DFT results

* a-InGaZnO$_{4}$ at a low density of 5.24 g/cm³, Ga atom (bonded to 4 O; to 5 O without the defect; 2.27 Å from the defect) at an O vacancy holding one H (charge -1; as H on metal; the missing O was bonded to 1 In, 2 Ga and 1 Zn; nearest metals Zn at 1.6 Å, In at 2.0 Å, Ga at 2.3 Å, In at 3.2 Å and Ga at 3.4 Å): LAK on r²SCAN geometries (remark: such values missed their lab check; a learned potential made the glass; it may ionize in a larger cell; metals trap two of the electrons, and in HSE06 such forms are almost never as stable as charge +1; the sign means little, as η is near 1) C_Q (e²qQ/h) of ⁷¹Ga -11.8 MHz